First-principles data

crystal	space group	case	method	remark	result
cubic cesium bismuthide (Cs₃Bi)	Fm-3m, no. 225	-	mBJ	-	hole effective mass (harmonic mean over directions) 0.909 m_e
monoclinic Cd₂Al₃GaS₈	C2, no. 5	ε_biax = +4.5% in the (010) plane, all other strains zero	DFT (PBEsol)	doubtful	hole effective mass (harmonic mean over directions) 1.118 m_e
trigonal ordered AlP₀.₅As₀.₅	P3m1, no. 156	-	GLLB-SC	-	hole effective mass (harmonic mean over directions) 0.388 m_e
monoclinic SnPbSi₂O₈	Pm, no. 6	at the lattice parameters of SnGeSi₂O₈	vdW-DF-cx	-	hole effective mass (harmonic mean over directions) 2.171 m_e
MnBiSbTe₄	-	two-dimensional structure	r2SCAN+rVV10	-	hole effective mass (harmonic mean over directions) 0.341 m_e; largest single-site spin moment (m_max) 4.354 μB
tetragonal Ag₂YInSe₄	I-4, no. 82	-	DFT-LDA	doubtful	hole effective mass (harmonic mean over directions) 0.800 m_e
orthorhombic SrSi₆N₈	Imm2, no. 44	-4.5% axial strain along [001] at fixed cross-section	r2SCAN meta-GGA	doubtful	hole effective mass (harmonic mean over directions) 1.785 m_e; elastic strain energy 30.29 meV per atom
rhombohedral MgCd₂Zn₂S₅	R3m, no. 160	P = 2 GPa	DFT (PBE)	-	hole effective mass (harmonic mean over directions) 0.473 m_e
trigonal ordered Ga₀.₅Al₀.₅P	P3m1, no. 156	[11-20] axis strained uniaxially by -0.75%	PBE+D3	-	hole effective mass (harmonic mean over directions) 0.316 m_e; elastic strain energy 0.474 meV per atom; σ (uniaxial, tension positive) -0.975 GPa
rhombohedral ordered MgS₀.₂Te₀.₈	R3m, no. 160	-	DFT-LDA	-	hole effective mass (harmonic mean over directions) 0.463 m_e
Cd4S3Se	P-43m	-2% uniaxial strain along [110]	GLLB-SC	-	hole effective mass (harmonic mean over directions) 0.353 m_e
rhombohedral SrPbF₄	R-3m, no. 166	-	DFT (PBE)	-	hole effective mass (harmonic mean over directions) 5.212 m_e; shear modulus (VRH average) 26.00 GPa; Young's modulus (Voigt–Reuss–Hill average) 68.91 GPa; single-crystal elastic constant C11 99.15 GPa; single-crystal elastic constant C12 47.42 GPa